Q: What does r²SCAN+D3(BJ) give for Ti2PtSe6 in C2/m (at 6 GPa)?
A: The volume is 19.9 Å³/atom.